Calculated properties

## HfRh₄In₃ in I4/mmm, tetragonal
r²SCAN results
K0: 178 GPa

## Sr₂MgIn₈ in P4/mmm, tetragonal
r²SCAN results
K0: 37 GPa

## AcHIBr in R3m, rhombohedral
r²SCAN+rVV10 results
K0: 22 GPa

## Hf₂ZrNiPt₂Al₃ in Amm2, orthorhombic
r²SCAN results
K0: 167 GPa

## SrSnSe₂ in P4/mmm, tetragonal
r²SCAN+rVV10 results
K0: 51 GPa

## Pt₉In₂Ga in P4/mmm, tetragonal
r²SCAN results
K0: 226 GPa

## Ti3WN4 in Pm-3m
r²SCAN results
K0: 322 GPa

## MgCoBO₄ in Pnma, orthorhombic
r²SCAN+U results
K0: 190 GPa